Within HSE06 (relaxed in HSE06), interstitial O2 in a-InGaZnO4 (cooling rate 270 K/ps) (site next to a void, relaxing at q = 0 to triplet O2 with one O–In bond of 2.59 Å and no metal bond on the other O) (remark: a learned potential made the glass; not checked against measurements, and a related check on crystals missed; one site in one model) is found to have a correlation energy U of 0.93 eV.